First-principles data

Compound  Case  Theory  Remark  H binding energy (positive if bound) relative to interstitial H 1.8 Å into amorphous Si3N4, Fermi level at the CBM of GaN [eV]
H-decorated V_N near the interface between Si3N4 and the polar GaN surfaces  1.2 Å into amorphous Si3N4 from interface 1 (Ga face, (0001), of GaN)  HSE06 hybrid DFT  one site in one model; not checked against measurements  0.16